Q: What does r2SCAN+rVV10 give for Mg diffusion along the coincidence interface of Cu(111) with two sheets of graphene (12:13 coincidence cell, 16.1° rotation, graphene strained -1.5% and -1.5%) (remark: the same calculation in r2SCAN missed its lab check; an idealized interface)?
A: The segregation energy from its most stable site in bulk Cu (negative if bound) is -0.54 eV.

Task: estimate the PBE0-D3(BJ) on r2SCAN+rVV10 geometries result for one triplet O2 molecule in amorphous MgAl2O4 (at one cell's lowest site, centred 2.29 Å from the nearest atom of the undisturbed glass, closest contact O to Mg 2.24 Å) (remark: not checked against measurements; a learned potential made the glass; bonds of the glass change; the search can miss sites where the gas takes an electron or reacts).
Answer: solution energy (from the free gas, negative if bound) 0.57 eV

Q: What does HSE06 ΔSCF on r2SCAN+rVV10 geometries give for a Si atom (in C4H13N2Si; bonded to H and 2 N, and to O of the surface) of the adsorbed product of the step O-H* + SiH(NMe2)3 → O-SiH(NMe2)2* + HNMe2 on hydroxylated bixbyite In₂O₃(111) surface with 3.4 bridging OH groups per nm² (coverage 0.56 × 10¹⁴ cm⁻²) (remark: not checked against measurements; the product may have lower forms)?
A: The core-level Si 2p3/2 binding-energy shift (relative to Si bonded to H and 3 N in gaseous SiH(NMe2)3) is -0.47 eV.

Task: estimate the BEEF-vdW on rescaled rev-vdW-DF2 geometries result for substitutional C at the Ti site 0.4 Å below the Si/Ti-terminated TiSi(210) surface (axes b < c < a, C relaxes off the site) (remark: the same calculation in rev-vdW-DF2 missed its lab check on pure metals).
Answer: substitution energy (C taken from gaseous CH4 minus 2 H2, Ti returned to solid Ti) 4.42 eV and segregation energy (from the like site 5.1 Å deep, negative if this site is favored) -1.33 eV

Q: What does DFT-r2SCAN give for the S–P complex (S_P–P_In) in cubic indium(III) phosphide [F-43m, #216] (lowest-energy configuration for each charge state)?
A: The relaxation volume (charge +1, Fermi level at the valence band top) is -5.5 Å³, the relaxation volume (charge +1, Fermi level at the conduction band bottom) is 8.2 Å³, the slope of the formation energy with tensile biaxial strain in the (001) plane (charge +1, Fermi level at the valence band top) is 21 meV/%, the slope of the formation energy with tensile strain under uniaxial stress along [110] (charge +1, Fermi level at the valence band top, minimum over orientations) is -46 meV/% and the slope of the formation energy with tensile strain under uniaxial stress along [110] (charge +1, Fermi level at the valence band top, maximum over orientations) is 68 meV/%.

Task: estimate the r2SCAN+rVV10 result for a 3-atom Mg cluster on TiN(111), with a full layer of O in the places of the next N (lowest heaped or upright form) (remark: an idealized termination).
Answer: shortest Mg-Mg distance within the cluster 2.99 Å, shortest distance to a surface O atom 2.01 Å, net Bader charge on the cluster 2.72 e, net Hirshfeld spin moment on the cluster 0.8 μB and adhesion energy against the free cluster frozen in this shape (positive if bound) 5.85 eV

Task: estimate the RPBE//rev-vdW-DF2 result for IrF6 adsorbed on Si-terminated IrSi(011) (axes b < a < c) precovered with 7.6 I per nm² (1.57 nm² cell) (remark: the same calculation in rev-vdW-DF2 missed its lab check on clean surfaces; the layer rearranges into a higher form than its reference, and a lower one may exist; it may split as it lands).
Answer: change in adsorption energy from the clean surface (positive if weaker) 2.96 eV

Task: estimate the r2SCAN ΔSCF on HSE06 geometries result for a Si atom (bonded to 1 H at 1.51 Å, 1 O at 1.67 Å and 2 Si at 2.35 to 2.37 Å; bonded to the added H; 0.5 Å into the Si from the interface) at an O vacancy with added 2 H (charge 0; 0.2 Å into the Si from the interface) in a stack of Al2O3 on Si(001) (remark: atoms' shifts narrowly missed their lab check; one small model of the interface; includes a wider rearrangement of the stack; the frozen core made Si's shifts 12% too large in test molecules).
Answer: core-level Si 2p binding-energy shift (relative to the mean line inside the Si without the defect) 1.24 eV

Task: estimate the r2SCAN + defect scattering theory result for the vacancy–C complex (Vac_V–Cᵢ) in tetragonal vanadium trialuminide [I4/mmm, #139] (D0_22 structure) (remark: not checked against measurements; only the initial slope, as a whole at.% may add far less; may not be converged with the cell's size; probably only metastable against splitting into two defects).
Answer: residual resistivity in the dilute limit (averaged over directions) 767 μΩ cm per at.%, residual resistivity in the dilute limit (along a) 926 μΩ cm per at.% and residual resistivity in the dilute limit (along c) 450 μΩ cm per at.%

Task: estimate the harmonic transition-state theory on r2SCAN+rVV10//rev-vdW-DF2 result for the reaction Ir(MeCp)(chd)* → Ir(chd)* + (MeCp)* on Ir(211) precovered with 1.6 (MeCp) per nm² (1.82 nm² cell, chd: 1,3-cyclohexadiene) (remark: the same calculation in rev-vdW-DF2 missed its lab check on clean surfaces' barriers; an adsorbate's ring lies on the surface, and has nearly left its metal; may be too fast, as any rise to the separated fragments isn't counted).
Answer: log10 of the forward rate constant in s⁻¹ (200 °C) 6.8, log10 of the forward rate constant in s⁻¹ (300 °C) 8.1 and log10 of the forward rate constant in s⁻¹ (400 °C) 8.9

Q: What does r2SCAN+rVV10 give for one H2O molecule in MgSiO₃ (amorphous) (site of lowest insertion energy in one supercell, nearest atom of the unperturbed glass 2.4 Å from its center, tightest contact H–O 1.79 Å, thermal motion neglected) (remark: a learned potential made the glass; for the intact gas, which may also react with the glass)?
A: The Bader charge of the molecule is -0.03 e, the longest bond length in the molecule is 0.990 Å, the largest displacement of an atom of the glass is 0.21 Å and the strain energy of the glass is 0.44 eV.

Task: estimate the one-shot HSE06 on r2SCAN+rVV10 orbitals and geometries result for an unsupported (010) nanosheet comprising 6 cationic layers of antipolar Pbca-Hf₀.₅Zr₀.₅O₂ (Miller indices referred to a 10.0 × 5.2 × 5.1 Å cell, alternating Hf and Zr planes, 2 HF adsorbed per 51 Å² cell on each surface) (remark: not checked against measurements; the bare film is only metastable; sensitive to the arrangement of H).
Answer: change in ionisation energy from the bare film (from the bulk band edge, mean of both faces) -0.86 eV

Q: What does r2SCAN+rVV10 give for a single Ag adatom on monolayer h-BN under 1.5% of biaxial tension (remark: this method missed its lab check on barriers)?
A: The hopping diffusion barrier in the easiest direction is 0.004 eV.

Task: estimate the DFT-r2SCAN result for an O atom (bonded to 1 In and 2 Ga; 3.56 Å from the defect) at an O vacancy holding one H (charge +1; as H on metal; the missing O was bonded to 3 Ga; nearest metals Ga at 1.9 Å, Ga at 1.9 Å, Ga at 2.6 Å, In at 3.2 Å and Ga at 3.3 Å) in amorphous In-Ga oxide (In:Ga = 1:2) (remark: not checked against measurements; a learned potential made the glass; without the cell's charged background, about 0.2 eV higher per unit of positive charge; with the core hole its sign may differ).
Answer: initial-state O 1s binding-energy shift (relative to its element's mean in the defect-free film) 0.22 eV and initial-state O 1s binding-energy shift (relative to the same atom without the defect) -0.08 eV

Task: estimate the LC-ωPBE-D3(BJ)/SMD//B3LYP-D4 result for Si–O bond cleavage by aqueous H₂F₃⁻ at Si(OH)₂-O in the Si(OH)₂O(SiH₂O) ring (a cluster model of strained SiO₂) (with 3 extra explicit water molecules and 1 M etchant, via an associative route) (remark: this method missed its lab check).
Answer: Gibbs energy of the reactant complex relative to the separated reactants (25 °C) 9.2 kJ/mol, Gibbs energy of the first transition state relative to the separated reactants (Si-F forms, 25 °C) 30.3 kJ/mol, Gibbs energy of the intermediate relative to the separated reactants (adduct, 25 °C) -20.7 kJ/mol and Gibbs energy of the product complex relative to the separated reactants (25 °C) -103.2 kJ/mol

Task: estimate the BEEF-vdW on rev-vdW-DF2 geometries result for an ordered monolayer of the carboxylic acid C7HF5O2 (R-COOH → RCOO* + H*, R = pentafluorophenyl, H* on a surface anion) on clean GaN(10-10) (coverage 2.43 molecules nm⁻², 2 per surface cell) (remark: this kind of calculation missed its lab check; such changes were mostly too negative).
Answer: change in work function on coating (the step in the vacuum level, with no band bending) -0.40 eV